Computed values

| crystal | symmetry | system | theory | result | experimental value |
|---|---|---|---|---|---|
| potassium indium selenide (KInSe₂) | I-42d, no. 122 | - | PBE | density ρ 3.76 g/cm^3; energy relative to competing phases 28 meV atom⁻¹; cohesive energy of the solid 3.00 eV per atom | - |
| Li2Cu2GeO5 | C2 | - | r2SCAN | site magnetic moment (max.) 0.62 Bohr magnetons; saturation magnetisation μ_0M_s 0.00 T; E(lowest non-FM order) − E(FM) -3 meV per magnetic atom | - |
| strontium gadolinium indium sulfide (Sr₂GdInS₄) | I4/mmm, no. 139 | - | PBE | ΔH_f -1.74 eV per atom | - |
| ZnFe2O4 | R3m | - | PBE | density ρ 5.27 g/cm^3; energy relative to competing phases 62 meV atom⁻¹; cohesive energy of the solid 4.60 eV per atom | ZnFe2O4 (spinel, Fd-3m): density 5.35 g/cm³ |
| MgOHCl | P6₃mc, no. 186 | - | HSE06 | calculated E_g^dir 5.83 eV | - |
| gadolinium rhenium boride (GdRe₃B₂) | P6/mmm, no. 191 | - | r2SCAN | site magnetic moment (max.) 7.09 Bohr magnetons; saturation magnetisation μ_0M_s 0.95 T; abs(P(E_F)) 13 %; E(lowest non-FM order) − E(FM) 8 meV per magnetic atom | - |
| cesium barium cobalt fluoride (CsBa₂Co₂F₉) | R3m, no. 160 | - | r2SCAN | calculated E_g^dir 2.01 eV | - |
| Sc7Pt3 | P63mc | - | r2SCAN | ΔH_f -0.87 eV per atom | - |
| rubidium palladium scandium selenide (Rb₃Pd₂Sc₃Se₁₀) | Cm, no. 8 | no spin | r2SCAN+rVV10 | density ρ 4.55 g/cm^3; cohesive energy of the solid 4.15 eV per atom | - |
| CoSr₂O₃F | C222₁, no. 20 | - | r2SCAN | ΔH_f -2.69 eV per atom | - |
| vanadium beryllium boride (V₂Be₃B) | Cmcm, no. 63 | - | r2SCAN | modulus of rigidity (G) 188 GPa; E-modulus 431 GPa | - |
| Sr2PdN2 | Cmc21 | - | HSEsol | net magnetic moment μ 0.00 Bohr magnetons per atom | - |